Calculated properties

gaseous SiCl2(NMe2)2, name: dichlorobis(dimethylamino)silane by CCSD(T)//ωB97X-D3(BJ) (remark: not checked against measurements) => vertical ionization energy 8.89 eV, adiabatic ionization energy 8.09 eV
gaseous InCp3, name: tris(cyclopentadienyl)indium by ωB97M-V//ωB97X-D3(BJ) (remark: not checked against measurements) => vertical ionization energy 8.01 eV, adiabatic ionization energy 7.42 eV, adiabatic electron affinity (the anion is rearranged) 1.31 eV, anion vertical detachment energy (the anion is rearranged) 2.22 eV